Simulation summary

| crystal | symmetry | case | method | result |
|---|---|---|---|---|
| ordered Mg$_{0.5}$Cd$_{0.5}$Te | P$\bar{4}$m2 | - | HSE06@PBE | calculated E$_g$ 2.25 eV |
| CsRbCu$_2$S$_4$ | Amm2 | 3/3 SL | r2SCAN | volume per atom 33.8 A^3/atom |